Simulation summary

DFT (PBEsol) run on Sn4S5Se3 (Cm), -1% biaxial strain in the (001) plane (remark: doubtful) finished: hole mass (harmonic mean over directions) = 0.553 m_e
DFT (LDA) run on NbSeTe (P-3m1) finished: density of states within about 0.2 eV of the Fermi level = 1.004 states/eV per atom
PBE+D3(BJ) run on Ga₂SbBi (P4mm) finished: density = 7.843 g/cm³, mean distance to the nearest neighbour = 2.872 Å, lattice constant a = 4.606 Å, lattice constant c = 4.693 Å, mean distance from the Ga site to its 12 nearest neighbours = 3.296 Å
DFT (LDA) run on CuSb₄AlTe₈ (C2/m), -1% uniaxial strain along [010] finished: volume = 27.9 Å³/atom